[r2SCAN+rVV10] h-BN (P63/mmc), +1% uniaxial strain along [1-100]: me* = 0.54 m_e